Calculated properties

compound; system; functional; remark; result
α-cristobalite SiO₂(101) surface with 4.9 single silanol groups per nm²; band of the antisymmetric deformation of CH3 bonded to C (4 modes per cell) at the reacting site after the step O-H* + Hf(MeCp)2Me(OMe) → O-Hf(MeCp)2Me* + MeOH, lateral cell size 1.6 nm²; PBEsol; "not checked against measurements; the product may have lower forms; rough, from few k-points"; in-plane IR intensity per cell (x + y) 32 km/mol
otherwise pristine 2×1-reconstructed silicon (001) surface; band of the bend of SnH bonded to three Si (2 modes per cell) at the reacting site before the step H* + H* → H2(g) (at the two atoms of one dimer (Si-H and Sn-H)), lateral cell size 2.4 nm²; PBEsol; not checked against measurements; IR intensity per cell with the field normal to the surface 0.4 km/mol
β-Si3N4(0001) with 6.0 NH2 and 6.0 NH per nm²; band of the Si-N stretch of NH bonded to Ru and Si (one mode per cell) at the reacting site after the step N-H* + Ru(EtCp)(dmpd) → N-Ru(EtCp)* + Hdmpd (dmpd = 2,4-dimethylpentadienyl), 1.5 nm² cell; r2SCAN+rVV10; "not checked against measurements; the product may have lower forms"; IR intensity per cell with the field normal to the surface 44 km/mol